Calculated properties

Within RPBE ΔSCF on r2SCAN+rVV10 geometries, a Cl atom (in Cl2Hf; bonded to Hf, and to Ta of the surface; one of 2 alike) of reacted HfCl4 (split into Cl2Hf (on Ta) and 2 × Cl (on Ta)) on bare θ-TaN(0001), ending in Ta (surface concentration Γ = 1.12 nm⁻²) (remark: not checked against measurements; the surface is metastable, as it has a lower form; other products may be lower) is found to have a core-level Cl 2p3/2 binding-energy shift (relative to Cl bonded to Hf in gaseous HfCl4, after adding the adsorbate-free surface's work function) of -1.98 eV.
Within DFT-PBEsol, cluster of 5 In atoms on Rh(111) (minimum-energy piled-up or vertical arrangement) is found to have a shortest In-In distance within the cluster of 3.09 Å, a shortest distance to a surface Rh atom of 2.60 Å, a net Bader charge on the cluster of 1.46 e, a net Hirshfeld spin moment on the cluster of 0.0 μB and an adhesion energy against the free cluster frozen in this shape (positive if bound) of 10.59 eV.
Within B3LYP-D4/C-PCM, the third TS of the aqueous Si(OH)$_{2}$F-OSiH$_{3}$ + H$_{3}$PO$_{4}$ reaction (Si-O bond-breaking pathway, cluster model of SiO$_{2}$) (6 further explicit waters, etchant at 1 mol/L, associative path; at this point: Si-O breaks) is found to have a Si-O distance (bond to the leaving group) of 2.312 Å and a magnitude of the imaginary frequency of 131 cm-1.
the reactant complex of the gas-phase ligand exchange Nb(CH3)3Cl2 + BH3 → NbH(CH3)2Cl2 + BH2CH3 (singlet) was studied in ωB97X-D3(BJ), where its Cl-B Mayer bond order (additional bond between the two reactants) equals 0.91 and its total Hirshfeld charge on the first reactant's atoms equals 0.12 e.
An O atom (bonded to 3 Ga; 3.56 Å from the defect) at an O vacancy holding two H (charge +2; as one H on metal and a hydroxyl; the missing O was bonded to 3 Ga; nearest metals Ga at 1.7 Å, Ga at 2.1 Å, Ga at 2.9 Å, Ga at 3.3 Å and Ga at 3.4 Å) in amorphous Ga2O3 was studied in DFT-r2SCAN (remark: not checked against measurements; a learned potential made the glass; without the cell's charged background, about 0.2 eV higher per unit of positive charge; with the core hole its sign may differ), where its initial-state O 1s binding-energy shift (relative to its element's mean in the defect-free film) equals -0.47 eV and its initial-state O 1s binding-energy shift (relative to the same atom without the defect) equals 0.26 eV.
Within rev-vdW-DF2, the cyclo[C(CHCH$_{3}$)CHCHCHCH](a) → cyclo[C(CHCH$_{2}$)CHCHCHCH](a) + H(a) step on a NiAl(100) slab with Al termination (remark: this method missed its lab check; the barrier may be too low, as DFT didn't follow the whole path) is found to have an activation barrier from the adsorbed reactant of 0.90 eV and an energy of the transition state relative to the gas-phase reactant of -2.47 eV.
Within r2SCAN + Kubo-Greenwood on PBEsol geometries, a random distribution of interstitial boron in hexagonal Co [#194] (c = 6.2/100 per lattice site, FM starting guess, static ions, averaged over current directions) (remark: not checked against measurements; functionals differ widely on it; many defects may have changed form on relaxing; not fully relaxed; this functional tends to overestimate metals' moments) is found to have a residual resistivity of one spin channel alone (spin parallel to the starting moments) of 46 μΩ cm and a residual resistivity of one spin channel alone (spin antiparallel to the starting moments) of 140 μΩ cm.
Within PBEsol on rescaled r2SCAN geometries, an isolated [10-10] wire in vacuum, 0.48 nm in diameter, of hexagonal Re [#194] (periodic cell containing 6 atoms) (remark: this method missed its lab check on elements' work functions) is found to have a work function of 4.29 eV.
Within DFT-r2SCAN, an In atom (bonded to 5 O; 3.41 Å from the defect) at interstitial H (charge +1; as a hydroxyl; nearest metals Zn at 2.4 Å, In at 2.6 Å, In at 2.8 Å, In at 2.8 Å and In at 3.4 Å) in amorphous indium zinc oxide with an atomic In:Zn ratio of 2:1 (remark: such values missed their lab check, which had only other elements; a learned potential made the glass; includes a lasting rearrangement of the glass) is found to have a quadrupole coupling C_Q of ¹¹⁵In of 127 MHz and a field-gradient asymmetry η of 0.37.
Within optB88-vdW//rev-vdW-DF2, the reaction SiCH3* → CH3* + Si* on Si-terminated IrSi(011) (axes b < a < c) precovered with 12.7 Si per nm² (1.57 nm² cell) (remark: the same calculation in rev-vdW-DF2 missed its lab check on clean surfaces' barriers; the surface itself rearranges) is found to have an activation barrier from the adsorbed reactant of 1.58 eV and a reverse activation barrier from the separately adsorbed products of 1.84 eV.
antipolar orthorhombic (Pbca) Hf0.5Zr0.5O2 with Tb on 12.5% of the cation sites and compensating vacancies on 3.12% of the O sites (stress-free, one quasi-random Hf14Zr14Tb4O62 cell) was studied in DFT-r2SCAN (remark: not checked against measurements), where its energy relative to the polar Pca21 phase equals 0.0 meV per formula unit.
the Σ11 (332)[1-10] symmetric tilt grain boundary in bcc Mo (pulled along its normal at 0 K with the lateral lattice held, 38-site bicrystal 4.5 Å across at its narrowest with boundaries 13 Å apart, 450 eV cutoff, strain counted from the clean bicrystal's length, tension positive) was studied in RPBE (remark: not fully relaxed), where its normal stress (at 15% strain) equals 13.1 GPa.
Co(CO)$_{3}$(NO) on the Al/Co-terminated (110) surface of CoAl at an initial C$_{2}$H$_{5}$ coverage of 3.3 nm⁻² (A = 0.91 nm²) was studied in r2SCAN+rVV10//rev-vdW-DF2 (remark: the same calculation in rev-vdW-DF2 missed its lab check on clean surfaces; the energy of spin polarization is rev-vdW-DF2's; the slab's lower magnetic state isn't used), where its adsorption energy (negative if bound) equals -3.70 eV.
Within r2SCAN+rVV10, the etch step *HfF4 + HCl(g) → *HfF4-Cl + H (on 1 O), where Cl is shared with Hf (HCl splitting its H-Cl bond) on F-covered amorphous HfO$_{2}$ (6.7 F atoms/nm²) (Hf site, CN = 7, starting bonds (Å): O 1.96/2.03/2.03, F 2.16/2.18/2.25/2.43, cell 1.19 nm²) (remark: one patch of a glass that a learned potential made; one site of one small amorphous model; the surface is metastable, as it has a lower form) is found to have a zero-point correction to the adsorption energy before reaction of 0.05 eV.
C$_{Ge}$-S$_{Ge}$ in Ge-I (spin state with total moment 1 μB for defect charge +1 and 0 μB for defect charge 0) was studied in HISS + one-dimensional multiphonon theory with HSE06 coupling (remark: other routes probably dominate; such values missed their lab check badly, and real capture can be far faster), where its direct multiphonon capture cross-section at 300 K (electron capture at charge +1) equals 1.8e-17 cm².
the reaction SiCl2CH2CHCH2* → CH2CHCH2* + SiCl2* on Co/Si-terminated CoSi2(110) was studied in harmonic transition-state theory on r2SCAN+rVV10//rev-vdW-DF2 (remark: the same calculation in rev-vdW-DF2 missed its lab check on barriers), where its log10 of the forward rate constant in s⁻¹ (200 °C) equals 1.1, its log10 of the forward rate constant in s⁻¹ (300 °C) equals 3.1, its log10 of the forward rate constant in s⁻¹ (400 °C) equals 4.6 and its log10 of the backward rate constant in s⁻¹ (300 °C, per site at unit coverages) equals 6.7.
the reaction Ni(CH2CHCH2)(Cp)* → Ni(Cp)* + CH2CHCH2* on Ni/Si-terminated NiSi(111) precovered with 2.6 H per nm² (A = 1.16 nm²) was studied in harmonic transition-state theory on RPBE//rev-vdW-DF2 (remark: the barrier may be too high, as the path starts above the reactants' lowest state; the layer rearranges into a higher form than its reference, and a lower one may exist; may be too fast, as any rise to the separated fragments isn't counted), where its log10 of the reaction probability per collision from the gas (300 °C, if the layer doesn't block it) equals -14.7.
The reaction Si-O + H2 → Si-H + H-O of one molecule with one Si-O bond in a-La$_{2}$Si$_{2}$O$_{7}$ (one scissile bond (1.63 Å, chosen for a low TS), attacked Si center bound to 4 O, leaving-group O to 1 Si and 2 La at 99° and 124° to the scissile bond) was studied in PBE0-D3(BJ) on r2SCAN+rVV10 geometries (remark: the same calculation in r2SCAN+rVV10 missed its lab check on reaction energies; a learned potential made the glass; other bonds change too; the search is unsure in glasses with a metal; includes a lasting rearrangement of the glass), where its reaction energy (from the free gas and the empty glass, negative if favourable) equals 0.56 eV.
the vapor-phase oxidative addition (OA) step Ru(CH$_{2}$CHCHCH$_{2}$)(CO)$_{2}$ + CH$_{4}$ → RuH(CH$_{2}$CHCHCH$_{2}$)(CH$_{3}$)(CO)$_{2}$ was studied in transition-state theory with Eckart tunneling on CCSD(T)//ωB97X-D3(BJ) (remark: the same calculation in ωB97M-V missed its lab check on rates; may be far slower at low pressure; its basis overbinds saddles with such heavy atoms, so the barrier is probably too low), where its log10 of the rate constant in cm³ molecule⁻¹ s⁻¹ (100 °C, high-pressure limit) equals -20.7, its log10 of the rate constant in cm³ molecule⁻¹ s⁻¹ (200 °C, high-pressure limit) equals -19.1, its log10 of the rate constant in cm³ molecule⁻¹ s⁻¹ (300 °C, high-pressure limit) equals -18.1 and its log10 of the rate constant in cm³ molecule⁻¹ s⁻¹ (400 °C, high-pressure limit) equals -17.3.
Within one-shot HSE06 on r2SCAN+rVV10 orbitals and geometries, a free-standing (110) film of 8 cation layers cut from cubic (fluorite, Fm-3m) CeO2 (with 1 × (3 O replaced by 2 N) on each face per 42 Å² cell) (remark: not checked against measurements; the k-mesh can miss a band edge) is found to have an ionisation energy (mean of both faces) of 4.67 eV.
an O vacancy near the interface between monoclinic HfO$_{2}$(001) and amorphous SiO$_{2}$, HfO$_{2}$ on top (m-HfO$_{2}$, 0.8 Å from interface 2, 2×Hf coordination) was studied in TASK (remark: one site in one model; a lower state of another sort isn't counted; the same calculation in HSE06 missed its lab check), where its effective correlation energy U (charge +1) equals 0.59 eV.
Hf$_{0.75}$Zr$_{0.25}$O$_{2}$ (polar orthorhombic Pca2₁) doped with Ca on 6.25% of the cation sublattice and charge-balanced by vacancies on 3.12% of O sites (zero stress, one Hf$_{23}$Zr$_{7}$Ca$_{2}$O$_{62}$ special quasirandom structure (SQS)) was studied in r2SCAN+rVV10, where its density equals 8.973 g/cm³ and its effective polar phonon frequency equals 304 cm-1.
Within HSE06 on r2SCAN+rVV10 geometries, Al-doped m-HfO$_{2}$ (P21/c), 12.5 cat% Al, with 3.12% compensating O vacancies (in-plane cell vectors of the polar phase's (001) plane scaled by +2% biaxial strain, own orientation of lowest energy, one special quasi-random Hf$_{28}$Al$_{4}$O$_{62}$ cell) (remark: not checked against measurements; a more distorted form of the stress-free polar phase is lower) is found to have an energy relative to the polar Pca21 film of -77.9 meV per formula unit.
Within ωB97M-V/SMD//B3LYP-D4, aqueous Si-Ge scission with HF as the etching species (Si(GeH$_{3}$)(OH)$_{2}$-GeH$_{3}$ cluster for SiGe) (plus 2 explicit H2O, etchant conc. 1 M, proceeding associatively) (remark: this method missed its lab check; ωB97M-V's barriers for Ge and SiGe are far above those from measured etch rates) is found to have a gas-phase electronic part of the Gibbs energy barrier at 25 °C of 29.8 kJ/mol, a continuum solvation part of the Gibbs energy barrier at 25 °C of -26.3 kJ/mol, a zero-point part of the Gibbs energy barrier at 25 °C of 7.9 kJ/mol, a thermal enthalpy part of the Gibbs energy barrier at 25 °C of -3.1 kJ/mol and an entropic (-TΔS) part of the Gibbs energy barrier at 25 °C of 55.6 kJ/mol.